| compound | space group | functional | result | experiment |
|---|---|---|---|---|
| ScNbP2I2 | Pm | LDA | theoretical band gap 0.5 eV | - |
| tungsten mononitride | P6<sub>3</sub>/mmc, no. 194 | PBE | density 16.14 g/cm³; mean distance to the nearest neighbour 2.192 Å; lattice constant a 2.847 Å; lattice constant c 5.799 Å; mean distance from the W site to its 6 nearest neighbours 2.192 Å | WN (phase not stated): density 15.94 g/cm³ |